Simulation summary

The band of the O-H stretch of OH bonded to Si (one mode per cell) at the reacting site before the step In-O-H* + HfCl4 → In-O-HfCl3* + HCl (earlier: InMe3 binds at O-H and loses Me as CH4, then H2O replaces the grafted group's Me with OH, releasing CH4 (twice)) on α-cristobalite SiO2(101) with 4.9 single silanols per nm² (1.6 nm² cell) was studied in DFT (PBEsol), where its average bond length for the stretching mode equals 0.978 angstrom.